crystal, case, functional, remark, ¹⁷O NMR quadrupolar coupling parameter C_Q [MHz], EFG tensor asymmetry
amorphous Ga-Zn oxide (Ga:Zn = 1:1), "O atom (bonded to 2 Ga and 1 Zn; 2.66 Å from the defect) at an O vacancy holding two H (charge +2; as one H on metal and a hydroxyl; the missing O was bonded to 2 Ga and 1 Zn; nearest metals Ga at 1.7 Å, Ga at 1.9 Å, Zn at 2.3 Å, Zn at 2.7 Å and Ga at 3.4 Å)", r²SCAN, such values missed their lab check; a learned potential made the glass, 4.48, 0.67